Compound	Functional	Result
YAlO₃(110) (Pnma)/C(111) (Fd3̄m) junction, fit 3	r2SCAN+rVV10	shortest distance across 1.44 Å
P-3m1 SiTe2(0001) on P63mc ZnO(0001)A	r2SCAN+rVV10	shortest distance across 1.97 Å; interface dipole 0.0256 eV
SrSn₂As₂(0001) (R3̄m)/BN(0001) (P6₃/mmc) junction	r2SCAN+rVV10	shortest distance across 3.68 Å; interface dipole 0.261 eV
Cr₃C₂(100) (Pnma)/SrSnO₃(010) (Pnma) junction	r2SCAN+rVV10	shortest distance across 1.85 Å; interface dipole 0.921 eV
LaB₆(111) (Pm3̄m)/Si(111) (Fd3̄m) junction	r2SCAN+rVV10	shortest distance across 2.11 Å
CaAg(010) (Cmcm)/LiF(100) (Fm3̄m) junction	r2SCAN+rVV10	shortest distance across 2.52 Å; interface dipole 1.66 eV
ZnSe(100) (F4̄3m)/GaAs(100) (F4̄3m) junction, fit 2	r2SCAN+rVV10	shortest distance across 2.39 Å
Ti₈C₅(011̄2) (R3̄m)/Xe(100) (Fm3̄m) junction	r2SCAN+rVV10	shortest distance across 3.22 Å; interface dipole 1.09 eV
Mo(110) (Im3̄m)/CuAlS₂(101) (I4̄2d) junction	r2SCAN+rVV10	shortest distance across 2.40 Å; interface dipole 0.0561 eV
Fm-3m Au(111) on Pnma YAlO3(100)	r2SCAN+rVV10	shortest distance across 2.31 Å; interface dipole 0.781 eV
HgIn(101̄4) (R3̄m)/AlGaN₂(010) (Pmc2₁) [wurtzite (10-10)] junction	r2SCAN+rVV10	shortest distance across 2.22 Å; interface dipole -0.315 eV
P42/mnm IrO2(100) on Pnma MoO3(100)	r2SCAN+rVV10	shortest distance across 1.84 Å; interface dipole -0.822 eV
Ag₂F(101̄0) (P3̄m1)/Ga₂O₃(100) (C2/m) junction	r2SCAN+rVV10	shortest distance across 1.99 Å; interface dipole -0.698 eV
In(101) (I4/mmm)/Sr₃Ti₂O₇(001) (I4/mmm) junction	r2SCAN+rVV10	shortest distance across 2.34 Å; interface dipole 2.32 eV
RuB₂(110) (Pmmn)/SnO₂(110) (P4₂/mnm) junction, fit 2	r2SCAN+rVV10	shortest distance across 1.44 Å; interface dipole -0.589 eV
HfSi(210) (Pnma)/BN(100) (F4̄3m) junction	r2SCAN+rVV10	shortest distance across 1.97 Å; interface dipole -0.361 eV
Fe(111) (Im3̄m)/Cs₂SnCl₆(111) (Fm3̄m) junction	r2SCAN+rVV10	shortest distance across 2.37 Å; interface dipole 0.407 eV
Pt(100) (Fm3̄m)/Ba₂ZnO₃(001) (C2/c) junction	r2SCAN+rVV10	shortest distance across 2.02 Å; interface dipole 2.54 eV
TaC(100) (Fm3̄m)/Pd₂Si(101̄0) (P6̄2m) junction	r2SCAN+rVV10	shortest distance across 1.99 Å; contact potential -0.997 eV
Fm-3m PtIn2(111) on I4/mmm Bi2O2Se(101)	r2SCAN+rVV10	shortest distance across 2.21 Å; interface dipole 0.659 eV
Pd₂Si(0001) (P6̄2m)/C(111) (Fd3̄m) junction	r2SCAN+rVV10	shortest distance across 1.99 Å
In(101) (I4/mmm)/Zn₂SnO₄(010) (Imma) [spinel (110)] junction	r2SCAN+rVV10	shortest distance across 2.12 Å; interface dipole -0.707 eV
P63/mmc VP(10-10) on Fm-3m CaO(100)	r2SCAN+rVV10	shortest distance across 2.89 Å; interface dipole 1.02 eV
Pd(110) (Fm3̄m)/CaS(100) (Fm3̄m) junction, fit 2	r2SCAN+rVV10	shortest distance across 2.31 Å; interface dipole 1.49 eV
Pm-3n Mo3Si(111) on P-3m1 CaZn2P2(0001)	r2SCAN+rVV10	shortest distance across 2.47 Å; interface dipole -0.118 eV
MgO₂H₂(0001) (P3̄m1)/Cu₃NbS₄(110) (P4̄3m) junction	r2SCAN+rVV10	shortest distance across 1.96 Å
TiC(100) (Fm3̄m)/BeO(101̄0) (P6₃mc) junction	r2SCAN+rVV10	shortest distance across 2.05 Å; interface dipole 0.189 eV
P63/mmc Nb2AlC(0001) on Pmc21 AlGaN2(100) [wurtzite (11-20)]	r2SCAN+rVV10	shortest distance across 2.17 Å; interface dipole 0.654 eV
YSb(100) (Fm3̄m)/KCl(100) (Fm3̄m) junction, fit 2	r2SCAN+rVV10	shortest distance across 2.93 Å; interface dipole 1.48 eV
Si(100) (Fd3̄m)/CaGeN₂(001) (I4̄2d) junction	r2SCAN+rVV10	shortest distance across 1.71 Å
V₃Sn(110) (Pm3̄n)/BaZrO₃(110) (Pm3̄m) junction	r2SCAN+rVV10	shortest distance across 1.85 Å; interface dipole 1.11 eV
Pm-3m FeCo(110) on Aea2 Si2CN4(100)	r2SCAN+rVV10	shortest distance across 1.97 Å; interface dipole -0.00198 eV